Simulation summary

Crystal & Symmetry & Case & Theory & Remark & Surface energy [J/m²] \\
\hline
(10-10)-oriented HgS surface & No. 186 & 7.2 Å film & DFT-PBE & doubtful: it includes the strain energy of another functional's geometry & 0.19 \\
(1 1 0)-oriented Mg$_4$ZnO$_5$ surface & No. 87 & 14.2 Å film & rigid-ion Morse (force field) & - & 1.64 \\